First-principles data

crystal & symmetry & system & experiment & method & remark & bulk resistivity at room temperature [μΩ·cm] \\
\hline
Hf$_{4}$CoSi & I422 & - & - & PBEsol & - & 108.7 \\
W$_{4}$Ag & I4/mmm & - & - & r2SCAN & - & 91.7 \\
ZrTaC$_{2}$ & P$\bar{3}$m1 & - & - & PBEsol & - & 29.8 \\
Co2CuAl5 & Pm & - & - & r2SCAN & - & 16.8 \\
ordered Hf$_{0.5}$Zr$_{0.5}$Al$_{2}$ & F$\bar{4}$3m & - & - & r2SCAN & doubtful & 29.7 \\
MgAgCu$_{2}$ & I$\bar{4}$m2 & - & - & PBEsol & - & 3.6 \\
ScIr2Al3 & P6/mmm & on the lattice of YIr2Al3 & - & PBEsol & - & 30.8 \\
Zr$_{6}$PtPd & Pm$\bar{3}$ & - & - & r2SCAN & doubtful & 90.7 \\
antiperovskite SnY$_{3}$C & - & - & - & r2SCAN & - & 33.1 \\
RuPt & P-3m1 & on the lattice of RuNi & - & r2SCAN & - & 11.1 \\
ordered Ti$_{0.75}$Zr$_{0.25}$Ru & Pmmm & on the lattice of Ti3NbRu4 & - & r2SCAN & - & 5.8 \\
WTa$_{2}$V$_{3}$C$_{3}$ & P3m1 & - & - & r2SCAN & - & 25.2 \\
HfZr$_{2}$TaN$_{4}$ & P3m1 & - & - & r2SCAN & - & 35.1 \\
WNbMo$_{3}$ & R3m & - & - & PBEsol & - & 4.9 \\
Nb3Te & Pm-3n & - & - & PBEsol & - & 31.5 \\
Y$_{4}$Ga$_{2}$Al & R$\bar{3}$m & - & - & r2SCAN & doubtful & 218.2 \\
LaPtBN & P4/nmm & - & - & r2SCAN & doubtful & 33.2 \\
BaYNi2Si2 & P4mm & - & - & PBEsol & - & 48.5 \\
CaSc$_{2}$AlO & P4/mmm & - & - & PBEsol & - & 27.6 \\
RhCu3 & I4/mmm & - & - & PBEsol & - & 23.2 \\
SrMgCu$_{2}$ & R$\bar{3}$m & - & - & r2SCAN & - & 11.5 \\
Sc2RuPd & Fm-3m & - & - & r2SCAN & - & 5.0 \\
rock-salt TaC & - & - & resistivity 25 μΩ cm (298 K) & r2SCAN & doubtful & 19.8 \\
LaRuGe & P6$_{3}$/mmc & - & - & r2SCAN & - & 54.1 \\